First-principles data

MoSeS (space group C2/m)
functional: optB86b-vdW
hole mass (harmonic mean over directions): 0.826 m_e

In6Al4As8SbP (space group P1)
functional: PBEsol
hole mass (harmonic mean over directions): 0.090 m_e
energy of mixing from In3Al2As4Sb and In3Al2As4P in the Cm structure: 1.421 meV/atom

Li3AgCl3Br (space group I4mm)
functional: PBE
hole mass (harmonic mean over directions): 1.375 m_e
shear modulus (Hill average): 10.06 GPa
Young's modulus (Hill average): 26.77 GPa
elastic constant C11: 42.94 GPa
elastic constant C12: 27.85 GPa

NaLiAl2Si4O12 (space group C2)
functional: PBEsol
remark: doubtful
hole mass (harmonic mean over directions): 3.247 m_e

InGaAl2Sb4 (space group I-42m)
functional: TPSS
hole mass (harmonic mean over directions): 0.099 m_e
energy of mixing from InAlSb2 and GaAlSb2 in the P-4m2 structure: -0.761 meV/atom

2H-WTe2 (space group P63/mmc), sheet, 3 layers
functional: rev-vdW-DF2
remark: doubtful
hole mass (harmonic mean over directions): 0.418 m_e

InGa2AlSb4 (space group Cm)
functional: LDA
remark: doubtful: the gap is so narrow that the bands may be inverted
hole mass (harmonic mean over directions): 0.049 m_e

half-Heusler ScPtSb (space group F-43m)
functional: r2SCAN
hole mass (harmonic mean over directions): 0.209 m_e
shear modulus (Hill average): 60.35 GPa
Young's modulus (Hill average): 155.8 GPa
elastic constant C11: 190.5 GPa
elastic constant C12: 90.64 GPa
elastic constant C44: 68.50 GPa

MgCdZn6O8 (space group Cm)
functional: mBJ
hole mass (harmonic mean over directions): 1.175 m_e

AlIn2GaO6 (space group R3)
functional: PBEsol
remark: doubtful
hole mass (harmonic mean over directions): 1.855 m_e

Janus SnSSe, two-dimensional (2D) nanosheet, 4 layers
functional: r2SCAN
hole mass (harmonic mean over directions): 0.453 m_e

SnSiGe2O8 (space group P-1)
functional: r2SCAN
hole mass (harmonic mean over directions): 1.351 m_e
energy of mixing from SnGe3O8 and SnSi3O8 in the C2/m structure: 10.38 meV/atom

molybdite (MoO3), two-dimensional (2D) nanosheet, 2 layers
functional: vdW-DF-cx
hole mass (harmonic mean over directions): 1.188 m_e

WMoTe4 (space group Pmma)
functional: LDA
remark: doubtful
hole mass (harmonic mean over directions): 1.549 m_e

Ti4PdPt3SnSi3 (space group R3m)
functional: r2SCAN
hole mass (harmonic mean over directions): 0.720 m_e
energy of mixing from Ti4PdPt3Sn4 and Ti4PdPt3Si4 in the P-43m structure: 22.06 meV/atom

HfZrTiS6 (space group R3)
functional: r²SCAN+D3(BJ)
hole mass (harmonic mean over directions): 0.694 m_e

Al3GaP4 (space group P-43m)
functional: rSCAN
hole mass (harmonic mean over directions): 0.329 m_e

SiC (space group Imm2)
functional: r2SCAN
hole mass (harmonic mean over directions): 0.456 m_e
highest zone-centre vibration of the computed cell: 886.2 cm⁻¹
energy of mixing from Si and C in the I4/mmm structure: 28.91 meV/atom
measured: SiC (alpha, wurtzite, P63mc): hole mass = 1 m_e (300 K)

BaPb3S2O10 (space group Cm)
functional: PBEsol
hole mass (harmonic mean over directions): 2.486 m_e

Sn3ZnO4 (space group Amm2), sheet, 2 layers
functional: PBE+D3(BJ)
hole mass (harmonic mean over directions): 1.030 m_e

Mg3CdO4 (space group P-43m)
functional: PBEsol
hole mass (harmonic mean over directions): 1.484 m_e
shear modulus (Hill average): 36.81 GPa
Young's modulus (Hill average): 99.86 GPa
highest zone-centre vibration of the computed cell: 519.7 cm⁻¹
energy of mixing from CdO and MgO in the F-43m structure: -0.623 meV/atom
Poisson's ratio (Hill average): 0.356

Nb2SeS3Br4 (space group Cm)
functional: PBE+D3(BJ)
hole mass (harmonic mean over directions): 1.855 m_e
shear modulus (Hill average): 15.73 GPa
Young's modulus (Hill average): 39.35 GPa
highest zone-centre vibration of the computed cell: 574.8 cm⁻¹
energy of mixing from NbSe2Br2 and NbS2Br2 in the C2/m structure: 4.355 meV/atom
Poisson's ratio (Hill average): 0.251

W2MoS5Se (space group Cm), sheet, 2 layers
functional: GLLB-SC
hole mass (harmonic mean over directions): 1.063 m_e

MgZnSnGeO6 (space group R3)
functional: RPBE
hole mass (harmonic mean over directions): 3.590 m_e
energy of mixing from MgZnSn2O6 and MgZnGe2O6 in the R3 structure: 4.949 meV/atom